Calculated properties

compound	symmetry	system	functional	remark	result
CuNb2S4	P3m1	-	r2SCAN+rVV10	-	largest atomic moment 0.08 μB; magnetisation 0.01 T; size of the spin polarisation at Fermi level 14 %
rhombohedral CaPbSe2	No. 166	neutral v_Pb	r2SCAN+rVV10	-	change of the net moment by a vacancy 0.00 μB
triclinic Ga15Se40W	No. 1	-	r2SCAN+rVV10	-	formation energy -0.42 eV/atom
trigonal Fe7Ni2	No. 164	(01-13) surface plane	r2SCAN	on (01−13)	barrier to splitting gaseous H2 in r2SCAN 0 eV